With r2SCAN ΔSCF on r2SCAN+rVV10 geometries, we obtain for an O atom (bonded to H and C) of intact adsorbed HCOOH on clean Si0.5Ge0.5(100)-p(2×2) with buckled dimers (coverage 0.82 per nm²) (remark: one random arrangement of the alloy; less sure, as electrons probably drifted into a level that the hole pulls down) a BE(O 1s) relative to E_vac of the surface prior to adsorption (single-line experimental calibration) of 538.89 eV.
With TASK on r2SCAN+rVV10 geometries, we obtain for Cl-substituted 2H-WS2 (P63/mmc, 2.08% of S replaced, N_Cl = 7.7×10²⁰ cm⁻³) (bulk layered crystal, periodic array of neutral dopants, at the undoped r2SCAN+rVV10 lattice, site symmetry 3m, no spin-orbit coupling) (remark: not checked against measurements; another form is close in energy, and other methods may prefer it; its carriers are neither clearly free nor bound; the conduction band edge is ill-defined) a lowest majority-spin CBM sublevel shift (doped minus undoped) of -0.299 eV, a spectral weight carried by the lowest component of the split majority-spin conduction band edge of 18 %, a majority-spin energy shift due to doping of the second-lowest-lying level of the split conduction band bottom of -0.096 eV, a percentage spectral weight of the second-lowest split CBM level, majority-spin channel of 18 %, a majority-spin shift of the third-lowest conduction-band-edge sublevel upon doping of -0.055 eV and a third-lowest split CB-edge level spectral weight, majority spin of 23 %.
Calculations on a missing aluminum atom paired with scandium replacing aluminum in aluminium nitride (AlN) (charge -2, spin 1/2, about C1 symmetry, nucleus: Al with 4 N at 1.86 to 1.89 Å, 1.89 Å from the atom with the most spin) with HSE06 hybrid DFT (remark: the isotropic part lacks core polarization) yield an aluminum-27 A-tensor principal value closest to zero of -23.1 MHz, an intermediate-magnitude principal value of the ²⁷Al hyperfine tensor of -26.7 MHz and a principal ²⁷Al hyperfine coupling of largest magnitude of -27.2 MHz.
Calculations on bond scission in AlH(CH3)2* yielding Al(CH3)2* + H* on Al-terminated Al3Ta(110) after adsorption of an additional 17.2 Al atoms nm⁻² (1.4 nm² cell) with RPBE//rev-vdW-DF2 yield an activation energy (Ea) relative to the adsorbed reactant state of 0.50 eV, an activation barrier for the back reaction starting from separately adsorbed products of 0.37 eV, a transition-state level on the energy profile, with the gas-phase reactant as zero of -0.09 eV and a change in transition-state energy from the clean surface, with both energies relative to the gas of 0.48 eV.
With r2SCAN+rVV10, we obtain for the band of the bend of CH bonded to two C and Ru (the 5th highest in wavenumber of 6 such; 7 modes per cell) at the reacting site after the step RuCp2 → C10H9Ru* + H* (RuCp2 dissociates at a C-H bond of a ring) on bare Ru(0001) (1.0 nm² cell) (remark: such values missed their lab check in r2SCAN+rVV10; the product may have lower forms) a lowest harmonic normal-mode frequency within the band of 819 cm^-1 and a harmonic wavenumber of the highest mode in the band of 908 cm^-1.
With r2SCAN on r2SCAN+rVV10 geometries, we obtain for a surface O atom (bonded to 2 Hf, and to Si of the adsorbate; 0.6 Å below the adsorbate-free surface's top heavy atom) beside reacted SiI4 (split into I3Si (on Hf and O) and I (on Hf)) on monoclinic HfO2(-111) hydroxylated to 2.3 bridged and 2.3 terminal OH groups/nm² (coverage 0.76 per nm²) (remark: other products may be lower) an O Bader charge (ground state) of -1.51 e and a Bader charge on core-ionised O, counting the hole's positive charge of -0.90 e.
With DD-r2SCAN, we obtain for a tantalum interstitial defect in gallium mononitride (GaN) (net spin 1 μB at charge +2 and 0 μB at charge +1, in a metastable form at charge +1) (remark: the same atoms are lower as another defect; a lower electronic state was found) a mass-weighted displacement ΔQ between charge states +2 and +1 of 6.09 amu^½ Å and a max. atomic displacement, +2/+1 of 0.56 Å.
With HSE06 hybrid DFT, we obtain for B on Si's site next to C on Si's site in 4H-SiC in P63mc (in its lowest form at each charge) (remark: not checked against measurements) a minimum principal component of the elastic dipole tensor, charge state +1, Fermi level at the valence band maximum (positive for expansion) of -28.0 eV, a middle principal elastic dipole moment at charge +1, Fermi level at VBM (sign convention: positive expands the crystal) of -20.5 eV and a most positive principal value of the elastic dipole tensor for charge state +1, Fermi level pinned at the VBM (positive for an expansive defect) of -7.8 eV.
Calculations on an ordered monolayer of the alcohol C4H10O (R-OH → RO* + ½ H2, R = butyl) on bare Mo(110) (3.58 molecules per nm², 1 per cell) with optB88-vdW on rev-vdW-DF2 geometries (remark: not checked against measurements) yield a ΔE_rxn per molecule (vs uncoated surface + gas, negative if favourable) of -2.19 eV.
With r2SCAN+rVV10, we obtain for the band of the Si-N stretch of NH2 bonded to Si (mixed with the motion of the slab's own bonds; 4 modes per cell) at the reacting site before the step N-H* + SiMe3(NMe2) → N-SiMe2(NMe2)* + CH4 on β-Si3N4(0001) surface terminated with 6.0 NH2 and 6.0 NH per nm² (1.5 nm² cell) (remark: such values missed their lab check in r2SCAN+rVV10) an intensity-weighted band center in the harmonic approximation of 836 cm^-1 and a harmonic frequency with H replaced by D of 794 cm^-1.
Calculations on antimony replacing zinc in zinc monoxide (ZnO) (net spin 0 μB at charge +3 and 1 μB at charge +2, in a metastable form at charge +3) with DD-r2SCAN (remark: one charge is never the lowest (negative U); such barriers missed their lab check, and real ones can be far lower) yield a classical barrier to hole trapping by the defect in charge state +2, from configuration-coordinate curves of 0.06 eV.
With r2SCAN meta-GGA, we obtain for an O atom (bonded to 2 In and 2 Zn; 2.78 Å from the defect) at an O vacancy holding one H (charge +1; as H on metal; the missing O was bonded to 4 In and 1 Zn; nearest metals Zn at 2.1 Å, In at 2.3 Å, In at 2.3 Å, In at 2.5 Å and In at 2.7 Å) in a-In-Zn-O (cation ratio In:Zn = 2:1) (remark: not checked against measurements; a learned potential made the glass; without the cell's charged background, about 0.2 eV higher per unit of positive charge; with the core hole its sign may differ) an initial-state oxygen 1s core-electron binding energy minus its mean value in the film without defects of 0.31 eV and a change in the atom's initial-state O 1s binding energy on introducing the defect of 0.17 eV.
Calculations on the aqueous conversion of [Co(C2O4)(OH)(H2O)3] (octahedral, singlet, ligand bound by 2 carboxyl O) to [Co(C2O4)(OH)(H2O)3] (octahedral, quintet, ligand bound by 2 carboxyl O) (ligand, in any protonation state: oxalate) with PBE0-D3(BJ)/SMD//B3LYP-D4 with no outer waters (remark: not checked against measurements) yield a ΔG° at 25 °C of -7.0 kJ/mol.
Calculations on an O atom (bonded to 1 In, 1 Ga and 2 Zn; 3.21 Å from the defect) at an O vacancy with one H 2.2 Å away (charge -1; as H on metal; the missing O was bonded to 2 In and 2 Ga; the metals nearest to the vacant site are In at 1.5 Å, Zn at 1.7 Å, In at 2.3 Å, Ga at 2.8 Å and Ga at 3.7 Å) in amorphous In-Ga-Zn oxide (In:Ga:Zn = 4:2:3) with LAK on r2SCAN geometries (remark: such values missed their lab check; a learned potential made the glass; metals trap two of the electrons, and in HSE06 such forms are almost never as stable as charge +1) yield a ¹⁷O NMR quadrupolar coupling parameter C_Q of 3.29 MHz.
With RPBE on r2SCAN geometries, we obtain for a cobalt interstitial defect in orthorhombic titanium disilicide (TiSi2) in Cmcm, #63 (remark: not checked against measurements) a solution energy of Co relative to bulk Co of -0.35 eV.
Calculations on an O vacancy in the near-interface region of amorphous HfO2 on a single WSe2 layer (5.2 Å into the amorphous HfO2 from interface 1, at a site bonded to 4 Hf) with HISS (remark: one site in one model; shallow levels aren't counted; a nearby site is lower; a lower state of another sort isn't counted; a lower structure may be missing) yield an energetically favoured charge state with the Fermi level at the valence-band maximum of single-layer WSe2 of 2 e and a stable defect charge at EC − EF = 0 in 1L WSe2 of 0.00 e.